Computed values

## heavily bromine-doped In2O3 (Ia-3) with 4.17% oxygen-site substitution (1.9×10²¹ cm⁻³), periodic dopants in the neutral charge state, lattice vectors of the r2SCAN-relaxed undoped host, spin-orbit effects omitted
TASK on r2SCAN geometries results
remark: the same calculation in HSE06 missed its lab check
absorption-edge blueshift of the pristine host in the rigid-band approximation (RBA) at equivalent electron doping: 1.623 eV
m*e,opt of the undoped host in the RBA at matched carrier density: 0.461 mₑ
unscreened plasma frequency ħω_p (rigid-band model of the undoped host, same electron density): 2.39 eV

## InGaZnO4 quenched into the amorphous state at 270 K ps⁻¹, O atom (bonded to 1 In, 1 Ga and 2 Zn; 2.89 Å from the defect) at an O vacancy (charge +2; the missing O was bonded to 1 In, 1 Ga and 1 Zn; nearest metals Zn at 1.9 Å, In at 2.2 Å, Zn at 2.5 Å, Ga at 3.1 Å and Zn at 3.4 Å)
r2SCAN meta-GGA results
remark: such values missed their lab check; a learned potential made the glass; includes a lasting rearrangement of the glass
¹⁷O quadrupolar coupling constant C_Q: 3.06 MHz
η (EFG): 0.77

## OH-terminated α-cristobalite SiO2(101) with 4.9 single Si-OH groups per nm², band of the O-H stretch of weakly hydrogen-bonded OH bonded to Si (2 modes per cell) at the reacting site before the step B-O-H* + HfCl4 → B-O-HfCl3* + HCl (earlier: BCl3 binds at O-H and loses Cl as HCl, then H2O replaces the grafted group's Cl with OH, releasing HCl (twice)), lateral cell size 1.6 nm²
r2SCAN+rVV10 results
mean length of the bonds involved in the stretch: 0.965 Å
interatomic force constant along the bond axis, from the Cartesian Hessian: 48.5 eV/Å²
H-bond contact distance between H and O: 2.45 Å

## the gas-phase addition MoO2Br2 + HCOOH → MoO(HCOO)(OH)Br2
transition-state theory with Eckart tunneling on CCSD(T)//ωB97X-D3(BJ) results
remark: not checked against measurements; may be far slower at low pressure; its basis overbinds saddles with such heavy atoms, so the barrier is probably too low
log₁₀ of the rate coefficient in cm³ molecule⁻¹ s⁻¹ at 100 °C in the high-pressure limit: -19.6
log₁₀ of the rate coefficient in cm³ molecule⁻¹ s⁻¹ at 200 °C in the high-pressure limit: -18.6
log₁₀ of the rate coefficient in cm³ molecule⁻¹ s⁻¹ at 300 °C in the high-pressure limit: -18.0
log₁₀ of the rate coefficient in cm³ molecule⁻¹ s⁻¹ at 400 °C in the high-pressure limit: -17.5

## monoclinic ZrO2 (P21/c), Si on Zr's site next to Si on Zr's site, charge +1, C1 symmetry, local vibrational mode: the 3rd highest of 3, mainly a stretch of O-Si
HSE06 at r2SCAN's lattice results
remark: its lab check passed, but had no case like this
vibrational wavenumber in the harmonic approximation using a cell with 72 sites and a single k point: 892 cm⁻¹

## a single P adatom on bare β-Mo2N(001)
transition-state theory on r2SCAN+rVV10 with rev-vdW-DF2's prefactor results
remark: this method missed its lab check on barriers; the slab's magnetism may be an artefact
adatom hop rate per path along the easy diffusion direction at 25 °C: 2.3e-26 s⁻¹
adatom hop rate per path along the easy diffusion direction at 100 °C: 1.2e-18 s⁻¹
adatom hop rate per path along the easy diffusion direction at 250 °C: 7.8e-10 s⁻¹
adatom hop rate per path along the easy diffusion direction at 400 °C: 5.9e-05 s⁻¹

## gaseous Rh(O)H, name: hydridooxorhodium
G0W0@ωB97X-D3(BJ)//ωB97X-D3(BJ) results
remark: not checked against measurements
binding energy of occupied level 13 counted down from the HOMO, degenerate levels counted once: 27.6 eV
binding energy of occupied level 14 counted down from the HOMO, degenerate levels counted once: 29.3 eV

## amorphous In-Ga-Zn-O (In:Ga:Zn = 1:4:1), O atom (bonded to 1 In and 3 Ga; 2.76 Å from the defect) at an O vacancy holding one H (charge +1; as H on metal; the missing O was bonded to 3 Ga and 1 Zn; nearest metals Ga at 1.8 Å, Ga at 2.0 Å, Ga at 2.4 Å, Zn at 2.6 Å and Ga at 3.6 Å)
r2SCAN meta-GGA results
remark: such values missed their lab check; a learned potential made the glass
¹⁷O quadrupolar coupling constant C_Q: 3.54 MHz
η (EFG): 0.57

## gas-phase reaction MoH2Cp2 + Si(OH)(CH3)(OSiH3)2 → MoH(OSi(CH3)(OSiH3)2)Cp2 + H2, second reactant: a molecular model of a silanol beside a methyl; surface modeled: a low-k organosilicate
transition-state theory with Eckart tunneling on r2SCAN-D4//ωB97X-D3(BJ) results
remark: not checked against measurements
log₁₀ of the rate coefficient in cm³ molecule⁻¹ s⁻¹ at 100 °C in the high-pressure limit: -38.3
log₁₀ of the rate coefficient in cm³ molecule⁻¹ s⁻¹ at 200 °C in the high-pressure limit: -33.7
log₁₀ of the rate coefficient in cm³ molecule⁻¹ s⁻¹ at 300 °C in the high-pressure limit: -30.7
log₁₀ of the rate coefficient in cm³ molecule⁻¹ s⁻¹ at 400 °C in the high-pressure limit: -28.5

## O vacancy with added 2 H near the interface of Hf0.5Zr0.5O2/SiO2 on Si(001), at 0.1 Å from interface 2 into a-Hf0.5Zr0.5O2 (first SiO2/a-Hf0.5Zr0.5O2 interface)
HSE06 hybrid DFT results
remark: one site in one model; its depth differs with its charge
total spin moment in charge state +1: 1 μ_B
maximum Hirshfeld spin moment on a single atom (Si), charge state +1: 0.46 μ_B

## C_S defect in freestanding single-layer 2H-WS2 at −2% biaxial strain
r2SCAN+rVV10 results
remark: such values missed their lab check
(0/-) level relative to the valence band maximum: 1.12 eV
(0/-) level's depth below the conduction band minimum: 0.99 eV
ε(0/-1) − E_vac: -4.75 eV
(-/2-) level relative to the valence band maximum: 2.63 eV
(-/2-) level's depth below the conduction band minimum: -0.53 eV
ε(-1/-2) − E_vac: -3.23 eV

## GeSe2 (amorphous), reaction Se-Se + HCl → Se-Cl + H-Se of one molecule with one Se-Se bond, single bond picked as typical, 2.35 Å, attacked Se with Se/Ge neighbour counts 1/1, leaving Se with Se/Ge counts 1/1, angle 99° to the bond
transition-state theory on r2SCAN+rVV10 results
remark: not checked against measurements; a learned potential made the glass; other bonds change too; rough, as the saddle's unstable mode wasn't resolved; no tunnelling or back reaction
common logarithm of the preexponential factor A in s⁻¹ (T = 25 °C, zero-point contribution included): 12.6
log10 of the reaction rate constant k in s⁻¹ at 400 °C, starting from the molecular precursor state beside the bond: -0.5
log10(r/s⁻¹) for the per-bond rate r at 400 °C and an equilibrium gas pressure of 1 bar: -3.9
common logarithm of the preexponential factor A in s⁻¹ (T = 400 °C, zero-point contribution included): 12.1
log10 of the reaction rate constant k in s⁻¹ at 900 °C, starting from the molecular precursor state beside the bond: 4.8
log10(r/s⁻¹) for the per-bond rate r at 900 °C and an equilibrium gas pressure of 1 bar: 0.1